{"formula": "first reaction intermediate formed when HF breaks the Si-O bond of Si(OH)2F-OSiH3 (a model cluster for SiO2) in water", "case": "6 further explicit waters, etchant at 1 mol/L, associative path; at this point: adduct", "xc": "B3LYP-D4/C-PCM", "d(Si–O) for the bond to the leaving group [Å]": 1.664}